DFT results

CuCoSnSe4 (Imma); PET-OMat-S (machine-learned potential); volume: 21.3 A^3/atom
ordered PbS0.4Se0.2Te0.4 (I4mm); PBEsol; volume: 29.8 A^3/atom